Calculations on a Co atom (bonded to N and 3 C, and to 3 Ru of the surface) of intact adsorbed Co(CO)3(NO) on Ru(0001) with a quarter monolayer of atomic oxygen adsorbed at hcp hollows in a (2×2) arrangement (coverage 0.99 per nm²) with RPBE ΔSCF on r2SCAN+rVV10 geometries (remark: its lab check passed, but had no case like this; its calibration, in a metal, may not carry over; less sure for a transition metal in a compound) yield a Co 2p3/2 BE (vs. EF, one-point calibration to experiment) of 779.86 eV.